DFT (r2SCAN) run on beryllium sulfate (BeSO4) in I-4, tetragonal finished: D_calc = 2.50 g/cc, E_hull (compound itself excluded from the hull) = -185 meV per atom, energy of cohesion = 5.00 eV per atom [experimental value: density 2.43 g/cm³ (printed as specific gravity)]
DFT (r2SCAN) run on antifluorite lithium telluride in Fm-3m, cubic finished: D_calc = 3.40 g/cc, E_hull (compound itself excluded from the hull) = -254 meV per atom, energy of cohesion = 3.00 eV per atom [experimental value: density 3.39 g/cm³ (fluorite, X-ray), cohesive energy 2.97 eV per atom (heats of formation)]
DFT (r2SCAN) run on tetragonal tungsten trioxide in P4/ncc, tetragonal finished: D_calc = 7.11 g/cc, E_hull (compound itself excluded from the hull) = 5 meV per atom, energy of cohesion = 6.43 eV per atom [experimental value: WO3 (P21/c): density 7.16 g/cm³ (specific gravity), cohesive energy 2439.8 kJ/mol (standard enthalpy of atomisation at 298 K)]
DFT (r2SCAN) run on PdRhLa2 in Amm2, orthorhombic finished: D_calc = 8.24 g/cc, E_hull (compound itself excluded from the hull) = 16 meV per atom, energy of cohesion = 5.17 eV per atom, density of states at the Fermi level = 0.58 per eV per atom